Formula & Symmetry & Case & Functional & Result \\
\hline
monoclinic NbCl3Br & C2/m, no. 12 & - & rVV10 & calculated gap between filled and empty levels 0.932 eV \\
orthorhombic SnIrY(001) & Pnma, no. 62 & 11.9 Å film & GGA-PBEsol & surface energy 1.51 J/m2 \\